Simulation summary

Al₃FeMn₂ (space group No. 123) | r²SCAN (remark: doubtful: it includes the strain energy of another functional's geometry) | energy of formation -0.22 eV/atom
TaTiPtAl3 (space group P-3m1), P-3m1 order with 62% unlike pairs | GGA-PBEsol | energy of formation -0.64 eV/atom
IrNi3Au6Al2 (space group P3m1) | HSE (remark: doubtful: it includes the strain energy of another functional's geometry) | energy of formation 0.00 eV/atom
Al₄Ru₅Ti (space group No. 123) | MS-PBEl | energy of formation -0.75 eV/atom
AsTe2 (space group R-3m) | RPA@r2SCAN | energy of formation 0.12 eV/atom
B₂Rh₃Y (space group No. 191) | HSE | energy of formation -0.92 eV/atom
Cs4TlBi3 (space group Pmm2) | SG4 (remark: doubtful: it includes the strain energy of another functional's geometry) | energy of formation -0.28 eV/atom
Nb₈Ni₃Ru (space group No. 12) | HSE | energy of formation -0.08 eV/atom